Computed values

CrMnNi2As2 (space group P-62m) (+1% biaxial strain in the (0001) plane) was studied in GGA-PBEsol, where its calculated band gap equals 0.00 eV. Within SCAN, Ag4 Bi2 Sr1 (space group R-3m, rhombohedral) is found to have a calculated band gap of 0.00 eV.